DFT results

At the r2SCAN+rVV10 level, GaMe3 adsorbed on InP(100)-(2×2), ending in P dimers with one H each (molecular adsorption, coverage 0.72 nm⁻²) (remark: at best metastable, as a reacted form is lower in r2SCAN+rVV10) shows a closest bonding distance of adsorbate Ga to surface P of 2.53 Å and a largest Δr(Ga–C) upon adsorption of 0.050 Å.